First-principles data

With r²SCAN, we obtain for Cr2AlLa2N5 (P-1) a mass per unit volume of 5.99 g cm⁻³, an energy above the convex hull of competing phases of 137 meV/atom, an E_coh of 5.39 eV atom⁻¹ and a density of states at the Fermi level of 0.09 per eV per atom. With r2SCAN+rVV10, we obtain for the (0001) surface plane of Al2Mg2C2S (R-3m) a surface energy per unit area of 1.64 J m⁻². With r²SCAN, we obtain for CuCrO4 (Cmcm) a B_0 of 82 GPa. Calculations on HfLaO (Pbcm) with r²SCAN yield a mass per unit volume of 9.75 g cm⁻³, an energy above the convex hull of competing phases of 28 meV/atom, an E_coh of 6.40 eV atom⁻¹ and a density of states at the Fermi level of 0.53 per eV per atom. With r²SCAN, we obtain for MgY2O4 (Fd-3m) a net magnetization of 0.00 μB/atom. Calculations on AlPtIr4Sc2B2 (P4/mbm) with r²SCAN yield a net magnetization of 0.00 μB/atom. With r2SCAN+rVV10, we obtain for SnSiF (P1) (no spin) a calculated E_g of 0.00 eV. Calculations on Mg4Na (P-6) with r²SCAN yield a net magnetization of 0.00 μB/atom.